- triclinic Hf11N12 (0 0 1) (space group P-1, no. 2): the study of adsorption in the RPA (on RPBE's orbitals and structures) RPA energy of atop CO relative to its most stable non-atop site -0.39 eV
- cubic Zr2Ir6B (1 1 1) (space group Fm-3m, no. 225): the study of adsorption in the RPA (on RPBE's orbitals and structures) RPA energy of atop CO relative to its most stable non-atop site -0.19 eV